First-principles data

Zn2STe (P3m1), (11-20)-oriented surface, thickness t = 8.1 Å / PBE / ionization potential 5.44 eV
LaYO3 (P3m1), (11-20) surface, 7.6 Å film / PBEsol / ionization potential 4.23 eV
NiAl2 intermetallic (Immm), (001)-oriented surface, thickness t = 8.0 Å / LDA / surface energy 1.76 J/m²
Li5NCl2 (R-3m) / r2SCAN / volume 13.5 Å³ per atom